DFT results

With r²SCAN+rVV10, we obtain for TaTiSiOx glass (Ta:Ti:Si = 76:14:10) (remark: a learned potential made the glass) a harmonic heat capacity (100 K) of 0.139 J/(g K), a harmonic heat capacity (150 K) of 0.206 J/(g K), a harmonic heat capacity (200 K) of 0.259 J/(g K), a harmonic heat capacity (250 K) of 0.299 J/(g K), a harmonic heat capacity (300 K) of 0.329 J/(g K) and a harmonic heat capacity (400 K) of 0.371 J/(g K).
With r²SCAN+rVV10, we obtain for Hf-Al-Zr-O-N glass (cation ratio Hf:Al:Zr = 80:15:5, N/(N+O) = 0.27) (remark: a learned potential made the glass) a harmonic heat capacity (500 K) of 0.334 J/(g K) and a harmonic heat capacity (600 K) of 0.346 J/(g K).